DFT results

According to GGA-PBEsol, a neutral H interstitial in C15 HfZn2 (space group Fd-3m) (24-atom cell) (remark: doubtful: the average over energy may be far from the value at the Fermi level itself, and can even change the other way) has an average DOS within approximately ±0.4 eV of the Fermi level of 0.812 states/eV per atom.
According to r²SCAN, a neutral N interstitial (N_i) in NbVC2 (space group No. 166) (simulation box of 28 atoms) has an average DOS within approximately ±0.4 eV of the Fermi level of 0.415 states/eV per atom.
According to r²SCAN, substitutional Bi (Bi_Ge) in simple cubic Ge (space group No. 221) (on 1 of 32 sublattice sites) has an average DOS within approximately ±0.4 eV of the Fermi level of 0.449 states/eV per atom.
According to WC, substitutional Cu (Cu_Pd) in fcc Pd (6.25% Cu doping) (remark: doubtful) has an average DOS within approximately ±0.4 eV of the Fermi level of 1.520 states/eV per atom.
At the optB88-vdW level, β-Nb2N shows an average DOS within approximately ±0.4 eV of the Fermi level of 0.437 states/eV per atom.
At the r²SCAN level, S incorporated on the O sublattice (S_O) (site 1 of 3) in Ba2YCu3O8 (space group No. 123) (6.25% S doping) shows an average DOS within approximately ±0.4 eV of the Fermi level of 0.484 states/eV per atom.
According to r²SCAN, a neutral Te vacancy (next to 3 Ag and 1 In) in AgInTe2 (space group R3m) (28-atom cell) has an average DOS within approximately ±0.4 eV of the Fermi level of 0.089 states/eV per atom.
According to GGA-PBEsol, N substituting for O (next to 2 Ta) in Ba2HfTaO6 (space group P4/mmm) (16.7% N) has an average DOS within approximately ±0.4 eV of the Fermi level of 0.000 states/eV per atom.
At the r²SCAN+rVV10 level, a sheet of NbMoS4 (remark: doubtful) shows an average DOS within approximately ±0.4 eV of the Fermi level of 0.429 states/eV per atom.
At the DFT-LDA level, La10Sn6ICl (space group No. 162) shows an average DOS within approximately ±0.4 eV of the Fermi level of 0.873 states/eV per atom.
At the r²SCAN level, Bi incorporated on the Sn sublattice (Bi_Sn) in a sheet of TiSnS2Se2 (25% Bi doping) shows an average DOS within approximately ±0.4 eV of the Fermi level of 0.247 states/eV per atom.
At the rSCAN level, a neutral Cu vacancy in PtCuNi (space group F-43m) (24-atom cell) (remark: doubtful) shows an average DOS within approximately ±0.4 eV of the Fermi level of 0.866 states/eV per atom and a spin polarization around the Fermi energy of -59.22 %.